loellingite iron diarsenide, Rh replacing Fe, substitution level 1/8 | DFT (PBEsol) (remark: doubtful: the moment doesn't fit the electron count, so bands are partly filled on this k-mesh) | calculated gap between filled and empty levels: 0.000 eV
diamond cubic elemental silicon, (110) surface plane, 15.4 Å slab, dangling bonds saturated with H | optB88-vdW | ionization potential: 4.91 eV
beta-trisilicon tetranitride (P63/m), O replacing N (site 1 of 2), substitution level 1/16 | DFT (PBEsol) | substitution energy: 1.13 eV
In2SeS (P-3m1) | DFT-LDA (remark: doubtful: the gap is so narrow that the bands may be inverted) | hole mass (harmonic mean over directions): 0.107 m_e
FeAl (Pm-3m), (110) surface, 6.1 Å film | DFT (PBEsol) | net moment: 0.82 μB per atom
Zr3TiO8 (Fmm2), Cl replacing O (3-fold site), substitution level 1/16 | DFT (r2SCAN) | net spin moment of the cell: 1 μB | largest spin moment on one atom: 0.859 μB
LiMgAg2 (P4/mmm) | PET-OMat-S (machine-learned potential) | volume: 17.5 Å³ per atom
AsSb3STe2Se3 (Cm), Si replacing Sb (next to 2 S, 2 Se and 1 Te), substitution level 1/9 | MACE-MPA-0+D3(BJ) (machine-learned potential) | substitution energy: 0.45 eV
lithium chloride (LiCl), (110)-oriented film, slab thickness of about 7 Å | DFT (r2SCAN) | ionization potential: 7.12 eV
MgSnAs2 (R3m) | PET-OMat-S (machine-learned potential) | elastic constant C44: 15.88 GPa
Sr2Ca2SiGe (Pmn21), (100) surface plane, 9.8 Å thick | PW91 | calculated band gap: 0.25 eV
lanthanum orthoniobate (LaNbO4) (I41/a), (001) surface plane, 5.9 Å thick | DFT (r2SCAN) | electron affinity: 2.38 eV